(100) WTa surface in Fd-3m, no. 227, WTa-terminated, with WTa beneath by r²SCAN → E_vac − E_F 3.94 eV
(11-1) TaTi5O12 surface in C2/m, no. 12, terminated by 3 O, with 3 Ti beneath by r²SCAN → E_vac − E_F 5.25 eV
(110) Zn23Y6 surface in Fm-3m, no. 225, terminated by 2 Zn, with 2 Y beneath by r²SCAN → E_vac − E_F 3.73 eV
(101) GaInMg2Ba surface in I4mm, no. 107, terminated by a half layer of Ba, with Mg beneath by r²SCAN → E_vac − E_F 2.56 eV
(001) Co2CaAs2 surface in I4/mmm, no. 139, As-terminated, with 2 Co beneath by r²SCAN → E_vac − E_F 4.87 eV
(110) antiperovskite AgMn3N surface in Pm-3m, no. 221, terminated by a half layer of MnAgN, with 2 Mn beneath by r²SCAN → E_vac − E_F 3.76 eV
(101) RhMnSi surface in Pnma, no. 62, MnSi-terminated, with Mn beneath by r²SCAN → E_vac − E_F 4.33 eV
(111) Heusler InPt2Sc surface, terminated by a half layer of In, with Pt beneath by r²SCAN → E_vac − E_F 4.52 eV
Ni3S2 in R32, (11-20) surface, ending in half a plane of Ni over 2 S by r²SCAN → E_vac − E_F 4.46 eV
(100) Cu5Lu surface in F-43m, no. 216, terminated by a half layer of Cu, with Lu beneath by r²SCAN → E_vac − E_F 3.82 eV
(001) Al4Ga3MgBa2 surface in P-4m2, no. 115, Al-terminated, with MgGa beneath by r²SCAN → E_vac − E_F 4.11 eV
(100) AuCuHf2 surface in P4mm, no. 99, HfAu-terminated, with HfCu beneath by r²SCAN → E_vac − E_F 3.68 eV
Ca4Ag3Bi in R-3m, (0001) surface, ending in Ca over Bi by r²SCAN → E_vac − E_F 2.12 eV
(001) Zr4GeP surface in P4/mcc, no. 124, GeP-terminated, with 4 Zr beneath by r²SCAN → E_vac − E_F 4.45 eV
LaMgNiSn2 in P4/nmm, (001) surface, ending in Sn over La by r²SCAN → E_vac − E_F 4.50 eV
(211) filled skutterudite Ru4CeP12 surface, P-terminated, with CeRu2 beneath by r²SCAN → E_vac − E_F 4.05 eV